β-Si3N4(0001) with 6.0 OH and 6.0 NH per nm², reaction O-H* + HfCpCl3 → O-Hf(C5H5)Cl2* + HCl (HfCpCl3 = trichloro(cyclopentadienyl)hafnium), 1.50 nm² cell; r²SCAN+rVV10 (remark: the slab has a lower form); atoms-in-molecules (AIM) charge of the reacting O atom at the transition state: -1.48 e; atoms-in-molecules (AIM) charge of the reacting H atom at the transition state: 0.46 e; atoms-in-molecules (AIM) charge of the reacting Hf atom at the transition state: 2.40 e; atoms-in-molecules (AIM) charge of the reacting Cl atom at the transition state: -0.51 e
monoclinic ZrO₂(1̄11), hydroxylated (4.5 bridging OH per nm²), reaction O-[C5H13O2Si]* + Ru(EtCp)2 → O-Ru(EtCp)* + [C5H13O2Si]EtCp* (Ru(EtCp)2 = bis(ethylcyclopentadienyl)ruthenium) at a full inhibitor layer of trimethoxy(propyl)silane (bound by Si(nPr)(OMe)3 + H* → SiC5H13O2* + CH4O; 2.3 per nm²), less one molecule per cell,, A = 1.33 nm² per cell; r²SCAN+rVV10; atoms-in-molecules (AIM) charge of the reacting O atom at the transition state: -1.24 e; atoms-in-molecules (AIM) charge of the reacting Si atom at the transition state: 3.08 e; atoms-in-molecules (AIM) charge of the reacting Ru atom at the transition state: 0.81 e; atoms-in-molecules (AIM) charge of the reacting C atom at the transition state: -0.54 e
methylated a-SiO₂ (SiOCH model) with 2.8 Si-CH₃ and 1.4 OH per nm², reaction O-H* + AlMe3 → O-AlMe2* + CH4 (AlMe3 = trimethylaluminium), A = 1.45 nm² per cell; r²SCAN+rVV10 (remark: one patch of a glass that a learned potential made; the slab may have a lower form); atoms-in-molecules (AIM) charge of the reacting O atom at the transition state: -1.57 e; atoms-in-molecules (AIM) charge of the reacting H atom at the transition state: 0.54 e; atoms-in-molecules (AIM) charge of the reacting Al atom at the transition state: 2.42 e; atoms-in-molecules (AIM) charge of the reacting C atom at the transition state: -0.67 e
amorphous TiO₂ with 4.1 OH/nm², reaction O-H* + MoO2Cl2 → O-MoO2Cl* + HCl at a full inhibitor layer of acetic acid (bound by AcOH + OH* → C2H3O2* + H2O; 4.1 per nm²), less one molecule per cell,, A = 1.46 nm² per cell; r²SCAN+rVV10 (remark: one patch of a glass that a learned potential made); atoms-in-molecules (AIM) charge of the reacting O atom at the transition state: -1.19 e; atoms-in-molecules (AIM) charge of the reacting H atom at the transition state: 0.55 e; atoms-in-molecules (AIM) charge of the reacting Mo atom at the transition state: 2.56 e; atoms-in-molecules (AIM) charge of the reacting Cl atom at the transition state: -0.62 e
amorphous Al₂O₃ with 7.2 OH/nm², reaction C2H5S2* + H* → ethanedithiol at a full inhibitor layer of 1,2-ethanedithiol (bound by ethanedithiol + OH* → C2H5S2* + H2O; 2.7 per nm²), A = 1.11 nm² per cell; r²SCAN+rVV10 (remark: one patch of a glass that a learned potential made; the reference surface relaxed to a lower form; the slab has a lower form); atoms-in-molecules (AIM) charge of the reacting O atom at the transition state: -1.59 e; atoms-in-molecules (AIM) charge of the reacting H atom at the transition state: 0.42 e
clean Mo(110), reaction Si(OH)(OtBu)3 → C12H27O4Si* + H* (by O-H scission; Si(OH)(OtBu)3 = tris(tert-butoxy)(hydroxy)silane), A = 1.12 nm² per cell; r²SCAN+rVV10 (remark: crowded by its periodic images); atoms-in-molecules (AIM) charge of the reacting O atom at the transition state: -1.46 e; atoms-in-molecules (AIM) charge of the reacting H atom at the transition state: 0.28 e
bare monoclinic HfO2(-111), etch step CH3Cl(g) → CH3 (on 1 O) + Cl (on 1 Hf) (CH3Cl breaking its C-Cl bond), 1.31 nm² cell; r²SCAN+rVV10; atomic charge of the reacting O atom at the transition state from Bader analysis: -1.35 e; atomic charge of the reacting Hf atom at the transition state from Bader analysis: 2.70 e; atomic charge of the reacting C atom at the transition state from Bader analysis: 0.11 e; atomic charge of the reacting Cl atom at the transition state from Bader analysis: -0.56 e